At the r2SCAN meta-GGA level, the (100) surface of Pd6P [I4/mmm] shows a workfunction of 4.81 eV.

According to GGA-PBE, the (111) surface of CaSn3 [Pm-3m] has a surface energy γ of 0.44 J m⁻².

At the r2SCAN meta-GGA level, RhCuAs [P4/nmm] shows a mass density of 9.57 g/cm3, an E_coh of 4.24 eV per atom and a density of states at the Fermi level of 0.472 per eV per atom.

According to r2SCAN meta-GGA, Nd2Ni3IrP4 [P-4m2] (remark: 4f moments left out; the magnetic order is undecided) has a net magnetization of 0.00 μ_B/atom.